{"compound": "Cu3Pt surface alloy on Cu(111), confined to the top layer", "method": "RPBE", "remark": "the added element's arrangement is assumed", "vacuum work function [eV]": 4.83}
{"compound": "calcium- and silicon-codoped wurtzite AlN, with 8.33% and 8.33% of cation sites occupied, respectively", "system": "(0001)-oriented film at 0% biaxial strain, single Al40Ca4Si4N48 special quasirandom structure", "method": "r2SCAN", "remark": "not checked against measurements", "c-axis longitudinal acoustic velocity with piezoelectric stiffening [km s⁻¹]": 10.48}